Computed values

Compound, Symmetry, Case, Functional, (0001) out-of-plane strain [%]
ordered Hf0.5Zr0.5, "P-6m2, No. 187", biaxially strained by +3% in the (0001) plane, r²SCAN, -1.882
Hf5S2Se6Te2, "P3m1, No. 156", biaxially strained by +1.2% in the (0001) plane, r²SCAN+D3(BJ), -0.573
Cr2Co3Sn2, "R3m, No. 160", biaxially strained by +2% in the (0001) plane, GGA-PBEsol, -1.470
BaSrRh2O6, "P3m1, No. 156", biaxially strained by +1.2% in the (0001) plane, r²SCAN, -0.176